Simulation summary

| Formula | Space group | System | Method | Substitution energy E_sub [eV] |
|---|---|---|---|---|
| MgLa2Y | C2/m | Cd substituting for Mg, 1 in 8 | DFT-PBEsol | -0.50 |